Computed values

| Crystal | Space group | Theory | Average nearest-neighbor distance at the 8-coordinate Ag site [Å] |
|---|---|---|---|
| Ni2AgCuSn4 | P2/m | PBEsol | 2.746 |